Simulation summary

Q: What does DFT-r2SCAN give for K3HgF7 (Cm)?
A: The E$_{VBM}$ − E$_{VBM}$(opposite spin) is 0.28 eV and the onset of opposite-spin states above the bottom of the conduction band is 4.17 eV.

Q: What does r2SCAN+rVV10 give for monoclinic Rb$_{2}$AmBr$_{6}$ (C2/m)?
A: The E$_{VBM}$ − E$_{VBM}$(opposite spin) is 0.37 eV and the onset of opposite-spin states above the bottom of the conduction band is 2.55 eV.

Task: estimate the r2SCAN+rVV10 result for Rb3GdP2S8 (P21).
Answer: E$_{VBM}$ − E$_{VBM}$(opposite spin) 0.03 eV and onset of opposite-spin states above the bottom of the conduction band 0.17 eV

Q: What does r2SCAN+U give for tetragonal Li$_{2}$CdNpF$_{8}$ (I$\bar{4}$)?
A: The E$_{VBM}$ − E$_{VBM}$(opposite spin) is 2.08 eV and the onset of opposite-spin states above the bottom of the conduction band is 1.03 eV.